DFT results

tantalum trialuminide (TaAl3) (I4/mmm, #139), D0₂₂, equal biaxial tensile strain within the (100) plane, zero stress along the plane normal | r2SCAN (remark: past the first instability in r2SCAN) | interatomic distance of the most elongated Ta-Al neighbor pair at 9% applied biaxial strain: 3.144 Å | interatomic distance of the most elongated Ta-Al neighbor pair at 10% applied biaxial strain: 3.177 Å | interatomic distance of the most elongated Ta-Al neighbor pair at 11% applied biaxial strain: 3.207 Å | interatomic distance of the most elongated Ta-Al neighbor pair at 12% applied biaxial strain: 3.231 Å